crystal	space group	case	theory	result
SnSi5Ge6	P3m1, No. 156	biaxially strained by -3% in the (0001) plane	PBEsol	E_strained − E_unstrained 22.12 meV atom⁻¹; average in-plane stress (tensile positive) -5.387 GPa
zincblende GaSb	-	under uniaxial strain of -0.8% in the [001] direction	PBE	E_strained − E_unstrained 0.295 meV atom⁻¹; stress along the uniaxial loading direction (positive for tension) -0.406 GPa
ordered Ga0.5Al0.5P	Pmc2_1, No. 26	+2.25% shear, axes [010] and [001]	GFN1-xTB (tight binding)	E_strained − E_unstrained 0.991 meV atom⁻¹; shear component of the stress tensor 0.678 GPa
2H-Si0.5Ge0.5	-	-2.4% biaxial (0001) strain at constant perpendicular cell length	GFN1-xTB (tight binding)	E_strained − E_unstrained 16.82 meV atom⁻¹; average in-plane stress (tensile positive) -5.147 GPa